DFT results

Q: What does PBEsol give for Zn3CdBe2Se6 (P3m1)?
A: The lowest optical-branch frequency at the BZ center (negative for an imaginary mode) is 30.61 cm⁻¹, the average high-frequency dielectric constant is 6.916 and the direction-averaged n(0) is 2.630.

Task: estimate the rVV10 result for Lu2YF3Br6 (C2/m).
Answer: lowest optical-branch frequency at the BZ center (negative for an imaginary mode) 40.22 cm⁻¹

Q: What does LDA give for IrRbKCsH6 (F-43m)?
A: The lowest optical-branch frequency at the BZ center (negative for an imaginary mode) is 82.76 cm⁻¹, the average high-frequency dielectric constant is 3.798, the direction-averaged n(0) is 1.949 and the double refraction (ne − no) is 0.000.

When Cu3SbTe4 (phase not stated) is measured, the thermal conductivity is 5 W/(m K) (300 K).
Q: What does PET-OMAD-S (machine-learned potential) give for Cu3SbTe4 (I-42m) (remark: metallic, and in good metals electrons carry most of the heat; the lattice part leaves out scattering by electrons, so may be too high)?
A: The lowest optical-branch frequency at the BZ center (negative for an imaginary mode) is 51.39 cm⁻¹, the orientation-averaged phonon thermal conductivity at room temperature is 3.066 W/m·K, the phonon thermal conductivity perpendicular to the c-axis at room temperature is 3.290 W/m·K, the c-axis lattice thermal conductivity at room temperature is 2.616 W/m·K and the isotropic average of the lattice thermal conductivity tensor at room temperature in the absence of isotopic disorder is 3.096 W/m·K.

Q: What does r²SCAN give for α-strontium metasilicate (C2/c) (-0.8% biaxial strain in the (100) plane)?
A: The lowest optical-branch frequency at the BZ center (negative for an imaginary mode) is 90.77 cm⁻¹.

Q: What does PBEsol give for B3P2Sb (Imm2)?
A: The lowest optical-branch frequency at the BZ center (negative for an imaginary mode) is 173.3 cm⁻¹.

Q: What does r²SCAN give for InCa2KCl6 (R3)?
A: The lowest optical-branch frequency at the BZ center (negative for an imaginary mode) is 41.21 cm⁻¹, the average high-frequency dielectric constant is 2.897, the direction-averaged n(0) is 1.702 and the double refraction (ne − no) is -0.020.

Task: estimate the PBEsol result for Au2SrBa (P4/mmm).
Answer: lowest optical-branch frequency at the BZ center (negative for an imaginary mode) 52.16 cm⁻¹, ρab (phonon-limited, 300 K) 21.06 μΩ cm, phonon contribution to the c-axis resistivity at room temperature 21.72 μΩ cm, dimensionless electron–phonon coupling λel-ph 0.414 and electronic MFP λe (T = 300 K) 6.698 nm